Formula; Theory; Remark; Result
monoclinic PbTi3O7 (100)/cubic tin telluride (110); r2SCAN+rVV10; -; "work of separation (WoS) 0.52 J/m^2; shortest nearest-neighbor distance across the interface 2.07 angstrom; dipole-induced potential shift at the interface -1.07 eV"
P-62m Pd2Si(11-21) on P42/mnm MoO2(101); r2SCAN+rVV10; -; "work of separation (WoS) 1.82 J/m^2; shortest nearest-neighbor distance across the interface 1.70 angstrom"
trinickel silicide deposited on hafnium oxide; r2SCAN; "a learned potential made the glass; this method failed a lab check: effective work function on HfO₂"; WF_eff 4.193 eV
H-terminated diamond (111)/YZn12 interface; r2SCAN with HSE06 band edges; this method failed its lab check; "φ_Bn 4.74 eV; φ_Bp 0.56 eV"